Calculated properties

HSE06 gives an oxygen–calcium defect pair (O_N–Ca_Al) in AlN (charge +1, spin 1/2, about C1 symmetry, nucleus: N with 4 Al at 1.86 to 1.90 Å, 2.8 Å from the atom with the most spin) an isotropic hyperfine parameter A_iso of ¹⁴N of 3.99 MHz, a nitrogen-14 anisotropic hyperfine parameter (A∥ − a)/2 of 3.50 MHz, a ¹⁴N quadrupole coupling constant e²qQ/h of 0.17 MHz, an EFG asymmetry parameter η of 0.80, a ∫(ρ↑ − ρ↓) dV over the atom's Voronoi cell of 0.061 electrons and a local s-channel spin population (PAW-sphere projection) of 0.002 electrons. PBEsol on HSE06 geometries predicts that iridium in an interstitial position (Irᵢ) in GaN (charge +2, spin 1/2, about Cs symmetry, nucleus: N with 1 Ir at 1.74 Å and 2 Ga at 1.90 to 2.12 Å, 1.74 Å from the atom with the most spin) (remark: this charge is never the stable one) has an isotropic hyperfine parameter A_iso of ¹⁴N of 8.20 MHz, a nitrogen-14 anisotropic hyperfine parameter (A∥ − a)/2 of 14.6 MHz and a ∫(ρ↑ − ρ↓) dV over the atom's Voronoi cell of 0.292 electrons.